Computed values

formula	symmetry	functional	E_f [eV/atom]
Mg₅SiSb₂	R3̄m	r2SCAN+rVV10	-0.4
Zn₁₀Ni₃O₁₆	C2/m	DFT-r2SCAN	-1.4